Computed values

* tetragonal AuCo2Zr2 in P4/mbm: r²SCAN density of electronic states at ε_F 0.62 per eV per atom